Compound & Space group & System & Theory & Remark & Result \\
\hline
Tl$_4$H$_4$TeSe$_3$ & P1, triclinic & - & SevenNet-l3i5+D3(BJ) (machine-learned potential) & doubtful & formation energy -0.08 eV atom⁻¹ \\
magnesium carbodiimide & R$\bar{3}$m, rhombohedral & biaxially strained by +0.5% in the (11$\bar{2}$0) plane & SevenNet-0 (machine-learned potential) & - & energy relative to the unstrained structure 0.429 meV atom⁻¹; mean in-plane stress σ$_∥$ (positive = tensile) 1.222 GPa \\
NiIr$_4$Si$_2$ & R$\bar{3}$m, rhombohedral & biaxially strained by +3% in the (0001) plane & DFT (r2SCAN) & - & unit-cell edge length a 4.176 Å; lattice constant c 19.53 Å; density 14.93 g/cc; mean nearest-neighbour (NN) spacing 2.419 Å; shortest Ni–neighbor distance in the first coordination shell 2.442 Å; longest Ni–neighbour distance in the first coordination sphere 2.539 Å \\
hexagonal close-packed lutecium & - & biaxially strained by +1% in the (11$\bar{2}$0) plane & DFT (r2SCAN) & - & lattice strain Δd/d$_0$ of the (11$\bar{2}$0) planes -0.529 % \\
tantalum trialuminide & Pm$\bar{3}$m, cubic & - & DFT (r2SCAN) & - & density of states N(E) averaged over approximately E$_F$ ± 0.2 eV 0.500 states/eV per atom; average electron speed at the Fermi level 6.054 10⁵ m/s \\
Al5NP4 & R3m & - & DFT (PBEsol) & without LO-TO splitting & top zone-centre optical mode 684 cm⁻¹ \\
Al$_4$AsSb$_3$ & P$\bar{4}$m2, tetragonal & +1% [100] uniaxial strain & DFT (LDA) & - & energy relative to the unstrained structure 0.730 meV atom⁻¹; axial stress under uniaxial loading (tensile positive) 0.854 GPa \\
vanadium monophosphide & P6$_3$/mmc, hexagonal & wurtzite-type initial configuration & DFT (LDA) & - & density of states N(E) averaged over approximately E$_F$ ± 0.2 eV 0.809 states/eV per atom; average electron speed at the Fermi level 2.121 10⁵ m/s \\